Computed values

With r2SCAN, we obtain for cubic Ir in Fm-3m (under a constant hydrostatic pressure of 8 GPa, in shear on (111) along [11-2], other stresses relaxed, stress and strain counted from the hydrostatic state) a distance between the Ir-Ir neighbours that the load stretches most (at 0% shear strain) of 2.700 Å, a distance between the Ir-Ir neighbours that the load stretches most (at 1.4% shear strain) of 2.717 Å, a distance between the Ir-Ir neighbours that the load stretches most (at 3.5% shear strain) of 2.744 Å, a distance between the Ir-Ir neighbours that the load stretches most (at 7% shear strain) of 2.793 Å and a distance between the Ir-Ir neighbours that the load stretches most (at 10.5% shear strain) of 2.846 Å.